DFT results

crystal, space group, case, method, remark, result
ordered PbSe0.5Te0.5, P4/nmm, "(101) surface plane, slab thickness = 8.4 Å", r²SCAN+rVV10, doubtful: it includes the strain energy of another functional's geometry, γ_surf 0.5 J m⁻²
Co2Pt, I41/amd, "(001) surface plane, slab thickness = 5.5 Å", DFT-r2SCAN, -, density of states within about 0.2 eV of the Fermi energy 0.714 states/eV per atom; spin polarization near E_F -72.22 %; largest on-site spin moment 2.140 μB
Hf5C4N, C2/m, "(100) surface plane, slab thickness = 14.1 Å", r²SCAN+D3(BJ), doubtful: it includes the strain energy of another functional's geometry, γ_surf 4.6 J m⁻²
In6P2AsSb3, Pm, "Bi_Sb (site 3 of 3), substitution level 1/6", SevenNet-l3i5 (machine-learned potential), -, ΔE_sub 0.5 eV
Cs2MnCl6, Fm-3m, -, DFT-r2SCAN, -, largest on-site spin moment 3.010 μB
Re3PtFe4, Fmm2, -, PBEsol+DMFT, -, maximum long-time d-shell magnetic moment in the paramagnetic phase 0.407 μB; max. instantaneous d moment 1.850 μB; mass enhancement m*/m 1.373
Hf9InGa26, I-4m2, -, DFT-r2SCAN, -, density of states within about 0.4 eV of the Fermi energy 0.254 states/eV per atom
ZrPtZnIn, F-43m, "(110) surface plane, slab thickness = 4.6 Å", DFT-r2SCAN, -, density of states within about 0.2 eV of the Fermi energy 0.927 states/eV per atom
HfPTe, Immm, "(100) surface plane, slab thickness = 10.8 Å", DFT-HSE06, -, calculated energy band gap 0.3 eV
Pd8Ge, I4/mmm, "v_Pd^0 (next to 1 Ge and 11 Pd), 27-site supercell", HSE12s, -, density of states within about 0.4 eV of the Fermi energy 0.729 states/eV per atom
Mn2AgAl3, P4/mmm, "Ag_Al^0 (next to 4 Ag, 4 Al and 4 Mn), 24-site supercell", HSE12, -, density of states within about 0.4 eV of the Fermi energy 0.255 states/eV per atom; spin polarization near E_F -21.08 %; total magnetic moment per cell 27.7 μB; largest on-site spin moment 3.833 μB
ordered NbAs0.375P0.625, Cmm2, -, vdW-DF3-opt1, -, density of states within about 0.4 eV of the Fermi energy 0.293 states/eV per atom
Hf4CuP, P4/mcc, -, optB86b-vdW, doubtful: it includes the strain energy of another functional's geometry, ΔE_f -0.6 eV/atom
Hf2CSe, R3m, -, vdW-DF3-opt2, -, density of states within about 0.2 eV of the Fermi energy 0.126 states/eV per atom
ScMn2Ga4, I4/mmm, "(101) surface plane, slab thickness = 11.9 Å", DFT-PBEsol, -, magnetic moment 0.6 Bohr magnetons per atom
ZrTeS4, -, 2D sheet, HLE17, -, ionization potential 7.7 eV